{"compound": "Ti2TaMn3Ge3", "space_group": "Amm2", "method": "DFT (PBEsol)", "bulk modulus B_0 [GPa]": 194}